Ti3ZnN in Cmcm, (010) surface | r2SCAN meta-GGA | r2SCAN molecular adsorption energy of H2: -0.25 eV
HfSe2 in Fd-3m, (100) surface | r2SCAN meta-GGA | r2SCAN molecular adsorption energy of H2: -0.19 eV
Li3Ga2 in R-3m, (0001) surface | r2SCAN meta-GGA | r2SCAN molecular adsorption energy of H2: -0.10 eV
SrNb2O6 in P2_1/c, (012) surface | r2SCAN meta-GGA | r2SCAN molecular adsorption energy of H2: -0.12 eV
CaRuO4 in Cmcm, (010) surface | r2SCAN meta-GGA | r2SCAN molecular adsorption energy of H2: -0.08 eV
olivine-type Mg2SnSe4, (010) surface | r2SCAN meta-GGA | r2SCAN molecular adsorption energy of H2: -0.28 eV
Ba2La2O5 in Pbam, (010) surface | r2SCAN meta-GGA | r2SCAN molecular adsorption energy of H2: -0.09 eV
LiCuVO4 in Imma, (001) surface | r2SCAN meta-GGA | r2SCAN molecular adsorption energy of H2: -0.12 eV